crystal; space group; case; method; remark; result
BeAg2SiS4; I-42m; -; BEEF-vdW; -; "hole effective mass mh* harmonically averaged over directions 1.242 m_0; VRH shear modulus G 25.34 GPa; polycrystalline Young's modulus (Hill) 67.07 GPa; elastic constant C11 80.12 GPa; elastic constant C12 54.29 GPa; elastic constant C13 49.02 GPa"
cubic Rb2CaZnF6 (rubidium calcium zinc fluoride); Fm-3m, No. 225; -; AK13; doubtful; hole effective mass mh* harmonically averaged over directions 2.457 m_0
rhombohedral zinc silicon nitride (ZnSiN2); R3m, No. 160; -; r2SCAN+D4; -; hole effective mass mh* harmonically averaged over directions 0.690 m_0
trigonal NaCu3S2 (sodium copper sulfide); P-3m1, No. 164; -; DFT (PBEsol); -; "hole effective mass mh* harmonically averaged over directions 0.589 m_0; VRH shear modulus G 12.43 GPa; polycrystalline Young's modulus (Hill) 32.06 GPa; elastic constant C11 53.95 GPa; elastic constant C12 26.30 GPa"
Be4CdZn3S8; P3m1; -; DFT (PBEsol); -; "hole effective mass mh* harmonically averaged over directions 0.736 m_0; VRH shear modulus G 39.95 GPa; polycrystalline Young's modulus (Hill) 103.0 GPa; elastic constant C11 129.8 GPa; elastic constant C12 53.84 GPa"
trigonal RbLiCdO2 (rubidium lithium cadmium oxide); P3m1, No. 156; -; DFT (r2SCAN); -; hole effective mass mh* harmonically averaged over directions 1.067 m_0
HfZr2S5Se; P3m1; -; mBEEF; -; hole effective mass mh* harmonically averaged over directions 0.369 m_0
rhombohedral CaMgSe2 (calcium magnesium selenide); R3m, No. 160; -; DFT-LDA; -; hole effective mass mh* harmonically averaged over directions 0.351 m_0
CoHgC4N4Se3S; P1; -; DFT (r2SCAN); doubtful; hole effective mass mh* harmonically averaged over directions 2.527 m_0
tetragonal Li2TlGaS4 (lithium thallium gallium sulfide); I-4, No. 82; -; r2SCAN+D4; -; hole effective mass mh* harmonically averaged over directions 0.874 m_0
monoclinic SnSrBa2Se3S; Pm, No. 6; -; DFT (r2SCAN); doubtful; hole effective mass mh* harmonically averaged over directions 0.538 m_0
rhombohedral VAg3S3Se; R3m, No. 160; -; DFT (PBEsol); -; "hole effective mass mh* harmonically averaged over directions 0.650 m_0; VRH shear modulus G 11.74 GPa; polycrystalline Young's modulus (Hill) 31.04 GPa; elastic constant C11 45.91 GPa; elastic constant C12 20.97 GPa"
rhombohedral ordered Mg1.5Zn0.5SiO4; R-3m, No. 166; -; DFT (r2SCAN); doubtful; hole effective mass mh* harmonically averaged over directions 1.404 m_0
tetragonal ordered Rb0.25K0.75AgSe; I4mm, No. 107; -; DFT (r2SCAN); doubtful; hole effective mass mh* harmonically averaged over directions 0.507 m_0
BaSrScSbO6; F-43m; -; DFT (PBEsol); doubtful; hole effective mass mh* harmonically averaged over directions 1.136 m_0
tetragonal Ga2MgGeN4; I-42m, No. 121; -; TM; -; hole effective mass mh* harmonically averaged over directions 0.500 m_0
orthorhombic Mg2SnZnO4 (magnesium tin zinc oxide); Pmm2, No. 25; -; optB88-vdW; -; hole effective mass mh* harmonically averaged over directions 0.898 m_0
monoclinic ordered Ta0.25Nb0.75N; Cm, No. 8; -; optB88-vdW; doubtful; hole effective mass mh* harmonically averaged over directions 0.855 m_0
cubic CaPb3F8 (calcium lead fluoride); Pm-3m, No. 221; -; DFT (PBEsol); doubtful; hole effective mass mh* harmonically averaged over directions 2.399 m_0
tetragonal ordered K0.25Rb0.75MgBi; I4mm, No. 107; -; SCAN; doubtful; hole effective mass mh* harmonically averaged over directions 0.407 m_0
LiBeP; P4/nmm; +1.5% uniaxial strain along [001], other dimensions held; DFT-LDA; -; hole effective mass mh* harmonically averaged over directions 0.355 m_0
tetragonal ordered Cd0.8Zn0.2S0.8Te0.2; I-4m2, No. 119; -; r2SCAN+D3(BJ)-ATM; -; hole effective mass mh* harmonically averaged over directions 0.549 m_0
orthorhombic ordered Cs0.25Rb0.5K0.25I; Cmmm, No. 65; -; hybrid DFT (HSE06); -; "hole effective mass mh* harmonically averaged over directions 1.225 m_0; VRH shear modulus G 5.01 GPa; polycrystalline Young's modulus (Hill) 12.86 GPa; highest zone-center phonon frequency of the computed cell 98.61 cm⁻¹; formation energy referenced to the Cmmm phases of Rb3KI4 and Cs3KI4 -0.753 meV per atom; Poisson's ratio (Hill) 0.282"
monoclinic LuSbBr6; C2, No. 5; -; PBEsol+D3+SOC; -; hole effective mass mh* harmonically averaged over directions 1.744 m_0
Ca4O4BrCl3; Cm; -; r2SCAN+D3(BJ); -; "hole effective mass mh* harmonically averaged over directions 2.522 m_0; highest zone-center phonon frequency of the computed cell 896.4 cm⁻¹; formation energy referenced to the C2/m phases of CaOCl and CaOBr 0.869 meV per atom"
tetragonal LiLuS2 (lithium lutetium sulfide); I41/amd, No. 141; -; DFT-LDA; -; hole effective mass mh* harmonically averaged over directions 0.487 m_0
trigonal ZrSn2O6 (zirconium tin oxide); P-31m, No. 162; -; DFT (r2SCAN); doubtful; hole effective mass mh* harmonically averaged over directions 1.373 m_0
orthorhombic aluminium niobate (AlNbO4); Cmmm, No. 65; -; DFT (r2SCAN); -; hole effective mass mh* harmonically averaged over directions 1.636 m_0
cubic CsBaHgSb (cesium barium mercury antimonide); F-43m, No. 216; -; DFT (PBEsol); -; "hole effective mass mh* harmonically averaged over directions 0.337 m_0; VRH shear modulus G 12.45 GPa; polycrystalline Young's modulus (Hill) 31.69 GPa; elastic constant C11 34.67 GPa; elastic constant C12 17.54 GPa"
rhombohedral ordered Sc0.2Ga0.4Al0.4N; R3m, No. 160; -; AM05; -; hole effective mass mh* harmonically averaged over directions 0.716 m_0
monoclinic ordered Na0.5Li1.5BeTe0.5S1.5; Cm, No. 8; -; HISS; -; "hole effective mass mh* harmonically averaged over directions 0.743 m_0; highest zone-center phonon frequency of the computed cell 626.8 cm⁻¹"
Na2YBiTe3Se; Pm; -; DFT (r2SCAN); doubtful; hole effective mass mh* harmonically averaged over directions 0.666 m_0